DFT results

According to r2SCAN, SnIr2Ge (space group Pmmn) has a maximum ρλ over the transport axes of 20.7 ×10⁻¹⁶ Ω m². At the r2SCAN level, ZnAu4Pd3 (space group C2/m) shows a maximum ρλ over the transport axes of 18.1 ×10⁻¹⁶ Ω m². According to r2SCAN, Al6Pt5Sr3 (space group Pmmn) has a maximum ρλ over the transport axes of 56.6 ×10⁻¹⁶ Ω m². At the r2SCAN level, PdBiCa2O6 (space group P21/c) shows a maximum ρλ over the transport axes of 42.4 ×10⁻¹⁶ Ω m². At the r2SCAN level, CaRh6GeAs3 (space group P-6m2) shows a maximum ρλ over the transport axes of 23.0 ×10⁻¹⁶ Ω m². According to r2SCAN, Na2AuSn3 (space group P63/mmc) has a maximum ρλ over the transport axes of 77.5 ×10⁻¹⁶ Ω m². According to r2SCAN, Rh9WTa2 (space group P4/mmm) has a maximum ρλ over the transport axes of 12.9 ×10⁻¹⁶ Ω m². At the r2SCAN level, Cu3Zn7 (space group C2/m) shows a maximum ρλ over the transport axes of 8.97 ×10⁻¹⁶ Ω m².